Computed values

trigonal CNbV (P3m1); r2SCAN meta-GGA; E_form: -0.51 eV per atom
trigonal MnN₂Ti (P3̄m1); r2SCAN meta-GGA; highest magnetic moment on any atom: 3.64 μB; magnetization: 0.00 T; absolute DOS spin polarization at E_F: 0.00 %; energy advantage of parallel spin alignment over the best alternative arrangement: -98 meV per magnetic atom